DFT results

CH₃F adsorbate on a distorted, bare cubic TaN(100) slab (non-dissociative adsorption, θ = 0.65 nm⁻²) was studied in rev-vdW-DF2 (remark: the thin slab distorts; the surface is metastable, as it has a lower form; at best metastable, as a reacted form is lower in r2SCAN+rVV10), where its shortest adsorbate–surface F–Ta distance equals 2.35 angstrom.
Within RPBE, F adatom on clean TaC(100) (at an adsorbate coverage of 0.78 per square nanometre) is found to have a shortest adsorbate–surface F–Ta distance of 1.94 angstrom.